PET-OMat-S (machine-learned potential) run on Al5PAs4 (space group R3m), (11-20) surface, 4.0 Å film finished: specific surface energy = 0.59 J/m2
EAM (force field) run on WMo₂(010) (space group Cmmm, #65), 13.3-Å-thick slab finished: specific surface energy = 2.46 J/m2
MEAM (force field) run on D0c Pt₃Al(101), 6.7-Å-thick slab (remark: doubtful) finished: specific surface energy = 1.78 J/m2
PET-MAD-S 1.6 (machine-learned potential) run on hexagonal MoSi₂(0001), 11.0-Å-thick slab finished: specific surface energy = 1.88 J/m2
r2SCAN+D3(BJ) run on antifluorite Be₂B(111), 15.8-Å-thick slab (remark: doubtful: it includes the strain energy of another functional's geometry) finished: specific surface energy = 2.20 J/m2
r2SCAN meta-GGA run on CoPtGeSi(100) (space group Pmn2₁, #31), 7.0-Å-thick slab finished: specific surface energy = 1.86 J/m2
PBE+D3(BJ) run on Si₂CGe(112̄0) (space group P3m1, #156), 3.5-Å-thick slab (remark: doubtful: it includes the strain energy of another functional's geometry) finished: specific surface energy = 0.58 J/m2
revPBE+D3(BJ) run on NaBiS₂(112̄0) (space group R3̄m, #166), 12.0-Å-thick slab (remark: doubtful: it includes the strain energy of another functional's geometry) finished: specific surface energy = 0.83 J/m2
PBE+D3(BJ) run on Sn₂CGe(112̄0) (space group R3m, #160), 5.8-Å-thick slab (remark: doubtful: it includes the strain energy of another functional's geometry) finished: specific surface energy = 0.51 J/m2
SevenNet-0 (machine-learned potential) run on MnFeCo(112̄0) (space group P3m1, #156), 3.6-Å-thick slab finished: specific surface energy = 2.39 J/m2
PET-OMAD-S (machine-learned potential) run on CuPt-ordered In₀.₅Al₀.₅P(112̄0) (space group R3m, #160), 4.0-Å-thick slab finished: specific surface energy = 0.69 J/m2
DFT-LDA run on Fe(111) (space group Im3̄m, #229), 12.7-Å-thick slab finished: specific surface energy = 3.46 J/m2; vs experiment: Fe (Im-3m): mean surface energy 1.95 J/m²
GGA-PBEsol run on FeSi-type CoSi(001), 11.0-Å-thick slab finished: specific surface energy = 2.27 J/m2
GGA-PBEsol run on MnP-type NiGe(001), 8.6-Å-thick slab finished: specific surface energy = 1.68 J/m2
SevenNet-0 (machine-learned potential) run on Fe₂B(101) (space group I4/mcm, #140), 8.0-Å-thick slab finished: specific surface energy = 2.79 J/m2
PBE+D3 run on InGaMgO₄(112̄0) (space group R3m, #160), 6.6-Å-thick slab (remark: doubtful: it includes the strain energy of another functional's geometry) finished: specific surface energy = 1.37 J/m2